compound; space group; method; result
Ga4Ir5Mo; P4/mmm, tetragonal; r2SCAN meta-GGA; "shortest Ir–Ga distance 2.60 Å; shortest Mo–Ir distance 2.75 Å"
HO6OsSr2; P1, triclinic; r2SCAN meta-GGA; "shortest O–H distance 0.97 Å; shortest Os–O distance 1.79 Å; shortest Sr–O distance 2.45 Å"
B6Be4O12S; I-43m, cubic; r2SCAN meta-GGA; "shortest B–O distance 1.47 Å; shortest Be–O distance 1.64 Å; shortest Be–S distance 2.18 Å"
C13H7F6N5; C2/c, monoclinic; r²SCAN+rVV10; "shortest C–H distance 1.08 Å; shortest C–N distance 1.33 Å; shortest C–F distance 1.34 Å; N–N nearest-neighbor distance 1.35 Å"
F12K3Zn4; Im-3m, cubic; r2SCAN meta-GGA; "shortest Zn–F distance 1.99 Å; shortest K–F distance 2.76 Å"
BaNi2Sn2; C2/m, monoclinic; r2SCAN meta-GGA; "shortest Ni–Sn distance 2.51 Å; shortest Ba–Ni distance 3.34 Å"
C26H24Cd2N6O14; P-1, triclinic; r²SCAN+rVV10; "shortest H–O distance 0.97 Å; shortest H–C distance 1.08 Å; shortest N–O distance 1.22 Å; shortest C–O distance 1.25 Å; shortest N–C distance 1.33 Å; C–C nearest-neighbor distance 1.37 Å"
AlAsGeSr2; P21/m, monoclinic; r²SCAN+rVV10; "shortest Al–As distance 2.36 Å; shortest Al–Ge distance 2.53 Å; shortest Sr–As distance 3.00 Å"
Ag2Au4Zn3; C2/m, monoclinic; r2SCAN meta-GGA; "Zn–Zn nearest-neighbor distance 2.66 Å; shortest Au–Zn distance 2.68 Å; shortest Ag–Zn distance 2.78 Å"
AlCaGe2Sr2; Ibam, orthorhombic; r2SCAN meta-GGA; "shortest Al–Ge distance 2.64 Å; shortest Ca–Ge distance 3.03 Å; shortest Sr–Ge distance 3.16 Å"
C20H14O4; P-1; r²SCAN+rVV10; "shortest C–H distance 1.08 Å; shortest C–O distance 1.21 Å; C–C nearest-neighbor distance 1.36 Å"
CuNb2; Fmmm, orthorhombic; r2SCAN meta-GGA; shortest Nb–Cu distance 2.70 Å